Computed values

compound & symmetry & theory & elastic stiffness c13 [GPa] & elastic stiffness c33 [GPa] & elastic stiffness c44 [GPa] & Poisson's ratio from the Hill-averaged bulk and shear moduli & longitudinal wave speed c_L in a polycrystal [km s⁻¹] & polycrystalline shear wave velocity [km s⁻¹] \\
\hline
AsI6Li2Tl & R-3 & optB88-vdW & 8.62 & 14.56 & 6.65 & 0.275 & 2.243 & 1.250 \\
CdHgZn2Te4 & P-4m2 & PBEsol+D3 & 52.55 & 72.12 & 9.44 & 0.407 & 3.337 & 1.321 \\